Formula, Symmetry, Method, Remark, Bulk over shear modulus, Longitudinal sound speed [km/s], Transverse sound speed [km/s], Mean sound speed [km/s], Debye temperature [K], Minimum lattice thermal conductivity [W/(m K)]
Hf2Pd4ZnAl, P-3m1, DFT-r2SCAN, "metallic, and in good metals electrons carry most of the heat", 3.26, 4.60, 2.15, 2.42, 281, 0.76
monoclinic CaTiO(PO4), #15, r²SCAN+U, -, 2.94, 6.88, 3.33, 3.74, 490, 1.5
SrSc4Au5, P4/mmm, DFT-r2SCAN, "metallic, and in good metals electrons carry most of the heat", 2.69, 3.78, 1.88, 2.11, 229, 0.56
orthorhombic SrPtGe2, #63, DFT-r2SCAN, "metallic, and in good metals electrons carry most of the heat", 2.43, 3.96, 2.04, 2.28, 244, 0.57
cubic Fe10AlB3, #225, DFT-r2SCAN, "metallic, and in good metals electrons carry most of the heat", 2.26, 6.60, 3.48, 3.89, 525, 1.5
Ca2MgSn2, P4/mbm, DFT-r2SCAN, "metallic, and in good metals electrons carry most of the heat", 1.44, 4.56, 2.74, 3.03, 295, 0.60
orthorhombic SrMg6In6, #71, DFT-r2SCAN, "metallic, and in good metals electrons carry most of the heat", 1.65, 4.00, 2.31, 2.57, 263, 0.57
tetragonal Zr4Ru5Ga, #123, DFT-r2SCAN, "metallic, and in good metals electrons carry most of the heat", 2.15, 5.80, 3.11, 3.47, 405, 1.0
hexagonal Ta2Fe3Ru, #194, DFT-r2SCAN, "metallic, and in good metals electrons carry most of the heat", 2.49, 4.93, 2.52, 2.82, 349, 0.96
orthorhombic La5B4N9, #57, DFT-r2SCAN, -, 1.97, 6.09, 3.35, 3.73, 470, 1.3
triclinic Mn3O4F2, #2, r²SCAN+U, -, 2.34, 7.60, 3.97, 4.44, 606, 1.8
Ba2BiAlS5, Pnma, r²SCAN+rVV10, -, 1.68, 3.72, 2.14, 2.38, 237, 0.50